Calculations on PbSbAsO6 in P-31c (-1.2% biaxial strain in the (0001) plane) with DFT-PBEsol yield a CBM effective mass of 0.36 mₑ.
With PET-OMat-S (machine-learned potential), we obtain for Ru2CoNi in P-6m2 a K0 of 233 GPa.
Calculations on the rubidium potassium iron fluoride RbK2Fe3F9 in P6_3/mmc with DFT (r2SCAN) yield a calculated gap between occupied and unoccupied bands at the sampled k-points (may overestimate the band gap, reported as 0 below 0.1 eV) of 0.00 eV.
Calculations on WMoO6 in P4/nmm (+0.5% biaxial strain in the (001) plane) with DFT-PBE yield a strain-induced change in total energy of 0.793 meV/atom and a half-trace of the in-plane stress tensor (compression negative) of 1.903 GPa.